First-principles data

Sn at the Σ5 (210)[001] symmetric tilt grain boundary in fcc Rh, 1.24 solute atoms per nm² by DFT (PBEsol) (remark: the same calculation in r2SCAN missed its lab check) => strongest-binding-site segregation energy, relative to the most stable site in bulk Rh (negative if bound) -0.69 eV